Pbcn ZrO2 (101) slab in vacuum (5 cation layers), pristine surface, indexed using lattice parameters 5.0, 5.6 and 5.2 Å
functional: HSE06 on r²SCAN+rVV10 geometries
remark: not checked against measurements; the Pbcn crystal isn't quite a minimum; it may have no barrier to the lower form; only metastable; the k-mesh can miss a band edge
E_EA from the bulk CB edge on the high-vacuum-level side of the film: 1.08 eV
χ (bulk CBM, lower-E_vac side): 0.67 eV

free-standing Hf0.5Zr0.5O2 slab (parent phase: polar orthorhombic Pca21, orientation: (010), cation layers: 8), polarization along the c axis, alternating Hf/Zr layers, coverage of 2 H2O per 27 Å² on each surface
functional: one-shot HSE06 on r²SCAN+rVV10 orbitals and geometries
remark: not checked against measurements; sensitive to the arrangement of H; the k-mesh can miss a band edge
average electron affinity (EA) of the top and bottom surfaces: 2.17 eV

a free-standing (100) film of 6 cation layers cut from α-PbO2-type (Pbcn) GeO2, indexed on a 4.3 × 5.3 × 4.8 Å cell, with 3 H2O taken up on each face per 25 Å² cell
functional: one-shot HSE06 on r²SCAN+rVV10 orbitals and geometries
remark: not checked against measurements; some molecules are loosely bound and turn easily; sensitive to the arrangement of H; the k-mesh can miss a band edge
E_EA from the bulk CB edge on the high-vacuum-level side of the film: 4.26 eV
χ (bulk CBM, lower-E_vac side): 4.17 eV

a free-standing (110) film of 4 cation layers cut from α-PbO2-type (Pbcn) TiO2, indexed on a 4.5 × 5.5 × 4.9 Å cell, with 2 H2O taken up on each face per 35 Å² cell
functional: one-shot HSE06 on r²SCAN+rVV10 orbitals and geometries
remark: not checked against measurements; sensitive to the arrangement of H; one-shot gaps come out too wide in this compound; the k-mesh can miss a band edge
average electron affinity (EA) of the top and bottom surfaces: 3.83 eV
computed band gap E_g (counting any surface states): 4.81 eV

freestanding (112)-oriented tetragonal HfO2 (P42/nmc) thin film with a thickness of 8 cation layers, nitrogen incorporated at both surfaces, 1 × (2 N replacing 3 O) per side in each 36 Å² surface cell, axes of the 3.6 × 3.6 × 5.2 Å cell
functional: one-shot HSE06 on r²SCAN+rVV10 orbitals and geometries
remark: not checked against measurements; it may have no barrier to the lower form; only metastable; the k-mesh can miss a band edge
electron affinity from the bulk CBM, averaged over both surfaces: 0.68 eV

free-standing β-Ga2O3 (001) slab (C2/m phase) with 6 cation layers, p(2×1), on each face 1 O each exchanged for 2 Cl per 37 Å² cell, hkl on a = 12.2, b = 3.0, c = 5.8 Å
functional: r²SCAN+rVV10
remark: not checked against measurements; the k-mesh can miss a band edge
electron affinity from the bulk CBM, averaged over both surfaces: 5.51 eV

free-standing (100) film of body-centred-tetragonal AlN, space group P42/mnm, 6 cation layers thick, 2 H2O adsorbed per side per 33 Å², (2×1) surface unit cell, indices of the 5.3 × 5.3 × 3.1 Å bulk cell
functional: r²SCAN+rVV10
remark: not checked against measurements; sensitive to the arrangement of H; the k-mesh can miss a band edge
electron affinity from the bulk CBM, averaged over both surfaces: 2.09 eV

a free-standing (101) film of 6 cation layers cut from tetragonal (P42/nmc) HfO2, indexed on a 3.6 × 3.6 × 5.2 Å cell, bare, doped with 2 In for Hf and 1 O vacancy per 45 Å² cell, dopants in the middle layers
functional: one-shot HSE06 on r²SCAN+rVV10 orbitals and geometries
remark: not checked against measurements; the doped film is only metastable; the k-mesh can miss a band edge
higher-vacuum-level-side electron affinity: 2.75 eV

free-standing θ-Al2O3(-201) slab (C2/m) with 4 cation layers, pristine surface, indexed using lattice parameters 11.8, 2.9 and 5.6 Å
functional: one-shot HSE06 on r²SCAN+rVV10 orbitals and geometries
remark: not checked against measurements; the k-mesh can miss a band edge
electron affinity from the bulk CBM, averaged over both surfaces: 2.16 eV